Computed values

rev-vdW-DF2 run on bare Ta(110), ordered monolayer of the carboxylic acid C7H5F9O2 (R-COOH → RCOO* + ½ H2, R = 1H,1H,2H,2H-perfluorohexyl), 3.26 molecules per nm², 1 per cell (remark: this kind of calculation missed its lab check; such tilts were far too large; a carboxylate has bent over, and binds through its carbon too) finished: tilt angle of the tails relative to the surface normal = 42 degrees
rev-vdW-DF2 run on bare Ti(0001) substrate, ordered monolayer of the amine C10H6F17N (R-NH2 → RNH2*, R = 1H,1H,2H,2H-perfluorodecyl), 2.25 molecules per nm², 1 per cell (remark: this kind of calculation missed its lab check; r2SCAN+rVV10's magnetism here may be an artefact; such tilts were far too large; without spin, though the layer may be magnetic) finished: tilt angle of the tails relative to the surface normal = 56 degrees
rev-vdW-DF2 run on bare Au(111) substrate, ordered monolayer of the phosphonic acid C6H2F5O3P (R-PO(OH)2 → RPO3H* + ½ H2, R = pentafluorophenyl), 2.75 molecules per nm², 1 per cell (remark: this kind of calculation missed its lab check; such tilts were far too large; without the herringbone reconstruction) finished: tilt angle of the tails relative to the surface normal = 21 degrees
rev-vdW-DF2 run on H-terminated Ge(111) (one H per surface Ge atom), ordered monolayer of the alkene C20H40 (Ge-H* + R-CH=CH2 → Ge-CH2CH2R*, R = octadecyl), 3.61 molecules per nm², 1 per cell (remark: this kind of calculation missed its lab check; such tilts were far too large) finished: tilt angle of the tails relative to the surface normal = 52 degrees